DFT results

Q: What does r2SCAN give for Au1 Rb1 in Pm-3m, cubic?
A: The density is 6.83 g/cm³, the energy above competing phases is 21 meV/atom and the cohesive energy is 2.38 eV/atom.
Measurements on Au1 Rb1 (Pm-3m) find a density of 6.78 g/cm³ (CsCl type).

Q: What does r2SCAN+rVV10 give for PbYbSnTe3 in P3m1?
A: The bulk modulus is 46 GPa.

Task: estimate the r2SCAN+rVV10 result for Ge1 Mn1 S3 in C2, monoclinic.
Answer: net moment 0.00 μB/atom

Q: What does r2SCAN+U give for Co2 O8 Zn5 in Cm, monoclinic?
A: The bulk modulus is 164 GPa.

Task: estimate the r2SCAN result for Fe3 La4 Ru1 in R-3m, rhombohedral.
Answer: net moment 0.00 μB/atom

Task: estimate the r2SCAN+rVV10 result for Ag2ScCl7 in C2/m.
Answer: largest atomic moment 0.37 μB, magnetisation 0.00 T and lead of parallel spins over the best other order -13 meV per magnetic atom

Q: What does r2SCAN give for Mo1 O5 Zn3 in P3, trigonal?
A: The density is 5.82 g/cm³, the energy above competing phases is 45 meV/atom and the cohesive energy is 4.46 eV/atom.

Task: estimate the r2SCAN result for Bi1 N11 Ti11 in P4/nmm, tetragonal.
Answer: energy of formation -1.82 eV/atom

Task: estimate the r2SCAN+U result for LaCoO3 in R-3c.
Answer: density 7.05 g/cm³
Experimentally, it has a density of 7280 kg/m³, or 7.28 g/cm³ (298 K, from lattice constants).

Q: What does r2SCAN give for Hf1 Mn1 Mo2 in P1, triclinic?
A: The volume is 17.3 Å³/atom.

Q: What does r2SCAN give for Al7 Cu25 in Fm-3m, cubic?
A: The calculated band gap is 0.00 eV.

Q: What does r2SCAN+rVV10 give for Al2 S6 Ta1 Zn1 in P3m1, trigonal (remark: the magnetic order is undecided)?
A: The largest atomic moment is 0.24 μB, the magnetisation is 0.03 T, the size of the spin polarisation at Fermi level is 56 % and the lead of parallel spins over the best other order is 0.0 meV per magnetic atom.

Task: estimate the r2SCAN result for Co3 Nb5 in P4/mmm, tetragonal.
Answer: largest atomic moment 1.68 μB, magnetisation 0.44 T, size of the spin polarisation at Fermi level 43 % and lead of parallel spins over the best other order 20.3 meV per magnetic atom

Task: estimate the r2SCAN+U+rVV10 result for Mn1 O7 Ru1 S1 in P-1, triclinic.
Answer: energy of formation -1.45 eV/atom

Q: What does r2SCAN give for Ga3 N2 in P3m1, trigonal?
A: The volume is 12.7 Å³/atom.

Task: estimate the r2SCAN result for B2 Mg1 O6 Ti1 in R-3, rhombohedral.
Answer: volume 9.1 Å³/atom